Calculations on FeBaSeO6 [C2] (90° spiral magnetic order) with LDA+U yield a total magnetic moment per atom of 0.00 Bohr magnetons per atom. With PET-OMat-S (machine-learned potential), we obtain for Sn2PbCdTe4 [Cmmm] a cell volume per atom of 32.4 Å³ per atom. With DFT (PBEsol), we obtain for GaAl$_{4}$AsSb$_{4}$ [Imm2] (at p = 3 GPa) a hole conductivity effective mass (directional harmonic mean) of 0.173 mₑ. With DFT (PBEsol), we obtain for CoNi4Pd3 [Cmmm] a total magnetic moment per atom of 0.68 Bohr magnetons per atom. Calculations on ZrTe3 [P4/mmm] with DFT (PBEsol) yield an elastic modulus C$_{11}$ of 90.76 GPa, an elastic modulus C$_{12}$ of 91.71 GPa, an elastic modulus C$_{13}$ of 36.18 GPa, an elastic modulus C$_{33}$ of 121.2 GPa and an elastic modulus C$_{44}$ of -2.16 GPa. With DFT (r2SCAN), we obtain for a free-standing 2D crystal of Hg$_{6}$TeS$_{3}$Se$_{2}$ (in-plane ε$_{xx}$ = ε$_{yy}$ = +2.4%) a nearest-neighbor distance averaged over all atoms of 2.559 Å, a separation of the outermost nuclei along the surface normal of 7.239 Å, a shortest Te–X distance (X in the first shell) of 2.746 Å and a longest Te–neighbour distance in the first coordination sphere of 2.772 Å. With PET-OMat-S (machine-learned potential), we obtain for MgCd$_{2}$SSe$_{2}$ [P3m1] (remark: without LO-TO splitting) a highest optical phonon frequency at Γ of 261 cm⁻¹. Calculations on C4H5BrClN3 [P-1] (at 0.5 GPa) with PBEsol+D3(BJ) yield a calculated smallest valence-to-conduction band gap at the same k-point of 2.273 eV. Calculations on CsTiI$_{3}$ [P6$_{3}$/mmc] ((10$\bar{1}$0) plane strained biaxially by +2%) with PBEsol+SOC yield a density of electronic states g(E) within roughly 0.2 eV on either side of the Fermi level of 0.872 states/eV per atom, a maximum spin magnetic moment on a single atom of 1.073 μB and a largest absolute orbital contribution to an atom's magnetic moment of 0.007 μB. Calculations on Sr2HfBiO6 [R3] with SevenNet-l3i5 (machine-learned potential) (remark: without LO-TO splitting) yield a highest optical phonon frequency at Γ of 703 cm⁻¹. With SevenNet-l3i5 (machine-learned potential), we obtain for CaRuPtSi$_{2}$ [I$\bar{4}$m2] a ΔE$_{f}$ of -0.85 eV per atom. With hybrid DFT (HSE06), we obtain for Cd$_{3}$ZnS$_{3}$Te [P3m1] (at p = 3 GPa) a calculated smallest valence-to-conduction band gap at the same k-point of 0.668 eV. With r2SCAN+D4, we obtain for C7H5NS5 [P-1] (-1% uniaxial strain along [100]) a calculated smallest valence-to-conduction band gap at the same k-point of 1.353 eV. Calculations on C$_{2}$H$_{2}$N$_{2}$S [Pnma] with PBE0 yield a calculated electronic band gap of 3.89 eV. Calculations on AlMo [R-3m] with EAM (force field) (remark: doubtful: it relaxed to a cell whose proportions differ from the given one's by over 8%) yield a cell volume per atom of 17.2 Å³ per atom. Calculations on HfMo$_{2}$Si$_{3}$C$_{6}$ [P3m1] with PET-OMat-S (machine-learned potential) yield a cell volume per atom of 12.1 Å³ per atom.